First-principles data

Compound, Case, Theory, Remark, (+4/+3) charge transition level above the VBM of amorphous In2O3 [eV], (+3/-1) charge transition level above the VBM of amorphous In2O3 [eV]
V_O with added N near the a-HfO2/a-In2O3 interface, 0.0 Å from interface 1 on the amorphous HfO2 side, TASK, one site in one model; includes a wider rearrangement of the stack; the same calculation in HSE06 missed its lab check, 0.99, 0.90